Calculated properties

Compound, Symmetry, Theory, Remark, Result
Ba7Fe7F34, "C2/m, No. 12", r2SCAN meta-GGA, -, volumetric mass density 4.57 g/cm³; E_hull (compound itself excluded from the hull) -1 meV/atom; cohesive energy of the solid 4.94 eV per atom
SrRhPb, "C2/m, No. 12", r2SCAN meta-GGA, -, heat of formation -0.53 eV per atom
Sc6O, "P-31m, No. 162", r²SCAN+rVV10, -, G-modulus 46 GPa; Young's modulus E 114 GPa
Cu3V2O8, "P-1, No. 2", HSE06 hybrid DFT, the magnetic order is undecided, net magnetization 0.00 μB/atom